Simulation summary

r²SCAN+rVV10 predicts that H$_{2}$O$_{2}$ adsorbed on unsupported graphene (not dissociated, surface concentration 0.77E14 cm-2) has a surface deformation energy of 0.00 eV, an adsorbate strain energy (distortion/interaction analysis) of 0.00 eV, an adsorbate-slab interaction energy, excluding deformation energies of -0.21 eV, a ΔE$_{c}$,nl on adsorption (nonlocal dispersion term) of -0.10 eV, a zero-point energy change upon adsorption (ΔZPE) of 0.02 eV and a maximum harmonic frequency of the adsorbate of 3750 cm-1.

TASK on r²SCAN geometries predicts that the F-43m GaAs host with cadmium incorporated at 3.12% of the gallium lattice positions (6.9×10²⁰ cm⁻³) (neutral dopants arranged periodically, fixed undoped r2SCAN cell, without spin-orbit interaction) (remark: not checked against measurements) has a VBM energy of the doped crystal relative to the pristine VBM, after alignment at the host cores of 0.120 eV, a Bloch spectral weight of the VB edge of 93 %, a fraction of the valence band edge state on cadmium of 3.0 %, a shift of the conduction band minimum on doping, referenced to the host atomic cores of 0.049 eV, a CBM spectral weight of 93 % and a Cd share of the CB edge of 0.2 %.

r²SCAN+rVV10 gives a parallel bilayer of SnSe2 on GaSe with its upper layer shifted 5/12 of the cell's long diagonal from AbbA AbC stacking (sites lettered from the bottom, anions in capitals, strained to a common lattice, AbbA BcA is at 1/3) (remark: not checked against measurements) an E$_{rel}$ vs. AbbA BcA stacking of 8.60 meV per unit cell, a perpendicular distance between facing atomic planes of neighbouring layers of 3.304 angstrom and a potential step ΔV (upper minus lower vacuum) of -55.3 mV.

ωB97X-D3(BJ) predicts that gaseous RhOCl2⁻ (triplet, anion of: dichlorooxorhodium) has an energy of zero-point vibrations of 0.119 eV.

ωB97M-V/C-PCM//B3LYP-D4 predicts that the aqueous cleavage of the Ge-N bond of Ge(OH)3-NHGe(OH)3 (a cluster model of the oxidised surface of a nitride of Ge) by H3PO4 (3 further explicit waters, etchant at 1 mol/L, associative path) (remark: this method missed its lab check) has an overall free-energy barrier ΔG‡ (25 °C, largest climb from the reactants or any earlier minimum) of 29.0 kJ/mol and a lg(k/s⁻¹) per bond from Eyring theory at 25 °C and c(etchant) = 1 mol/L of 7.7.

r²SCAN+rVV10 gives the reaction Si-H + HCl → Si-Cl + H2 of one molecule with one Si-H bond in amorphous Si$_{40}$C$_{44}$H$_{60}$ (SiC:H, [H] = 42 at.%) (at one 1.51 Å bond picked as typical, with the attacked Si bonded to 1 H and 3 C, and the leaving H to 1 Si, at the transition state) (remark: the glass is a bond-switching model) a net charge on the attacked Si by Bader partitioning of 2.68 e, a Bader charge on the leaving H atom of -0.19 e, an atoms-in-molecules (AIM) net charge of the molecule's chlorine of -0.71 e and an AIM charge on the hydrogen atom being transferred of 0.13 e.

RPBE ΔSCF on r²SCAN+rVV10 geometries gives a C atom (bonded to 3 H and N; one of 4 alike) of intact adsorbed SiH2(NMe2)2 on pristine NiAl(110) (adsorption density 1.08 nm⁻²) (remark: its lab check passed, but had no case like this; the hole is probably overscreened in this small cell) an E$_{B}$(C 1s) (E$_{F}$ = 0, calibrated to one experimental line) of 286.16 eV.

ωB97X-D3(BJ) gives gaseous Zn(EtCp) (name: (ethylcyclopentadienyl)zinc) a Hirshfeld partial charge on zinc of 0.24 e, a sum of Hirshfeld atomic charges over the ethylcyclopentadienyl ligand of -0.24 e, a Hirshfeld spin population ρ$_{spin}$(Zn) of 0.88 and a Hirshfeld spin population on the ethylcyclopentadienyl ligand of 0.12.

HSE06 on r²SCAN geometries predicts that a Zn atom (bonded to 4 O; 3.57 Å from the defect) at an O vacancy holding one H (charge +1; as H on metal; the missing O was bonded to 1 In, 1 Ga and 1 Zn; nearest metals Ga at 2.0 Å, In at 2.1 Å, Zn at 2.7 Å, In at 3.1 Å and Ga at 3.4 Å) in amorphous InGaZnO4 (cooled at 270 K/ps) (remark: such values missed their lab check; a learned potential made the glass; the sign means little, as η is near 1) has a ⁶⁷Zn quadrupolar coupling constant C_Q of 18.5 MHz.

r²SCAN predicts that an O atom (bonded to 2 Ga and 2 Zn; 2.71 Å from the defect) at interstitial H (charge -1; as H on metal; nearest metals Zn at 1.6 Å, Ga at 2.2 Å, Ga at 2.4 Å, Ga at 2.9 Å and Ga at 3.0 Å) in amorphous GaZnO_x (Ga/Zn = 1/1) (remark: not checked against measurements; a learned potential made the glass; usually not the lowest form at this charge; without the cell's charged background, about 0.2 eV higher per unit of positive charge; with the core hole its sign may differ) has an initial-state chemical shift of the O 1s binding energy from its mean in the defect-free film of 0.47 eV and an initial-state O 1s core-level binding energy shift relative to the same atom in the defect-free structure of -0.23 eV.

rev-vdW-DF2 gives the reaction 4/3 AlH3(N(CH3)3)(g) + IrCl(CO)3(g) → IrAl(s) + 1/3 AlCl3(g) + 4/3 N(CH3)3(g) + 3 CO(g) + 2 H2(g) (remark: this method missed its lab check, putting depositions too far uphill) an E$_{elec}$(products) − E$_{elec}$(reactants) of -0.90 eV, a reaction Gibbs energy at 200 °C with all gaseous species at partial pressures of 1 bar of -3.73 eV, a reaction Gibbs energy at 300 °C with all gaseous species at partial pressures of 1 bar of -4.27 eV and a reaction Gibbs energy at 400 °C with all gaseous species at partial pressures of 1 bar of -4.81 eV.

PBE0-D3(BJ)//ωB97X-D3(BJ) predicts that the gas-phase dissociative ionization e⁻ + B(SiMe3)Cl2 → B(SiMe3)Cl + Cl⁺ + 2 e⁻ (remark: not checked against measurements) has a thermochemical threshold at 0 K of 18.02 eV.